| compound | symmetry | system | method | nickel–boron distance for the 4 closest boron neighbors [angstrom] | nickel–nitrogen distance for the 6 closest nitrogen neighbors [angstrom] |
|---|---|---|---|---|---|
| BN | F-43m | interstitial Ni, charge +2, 2 unpaired electrons | PBEsol | 1.79 | 1.90 |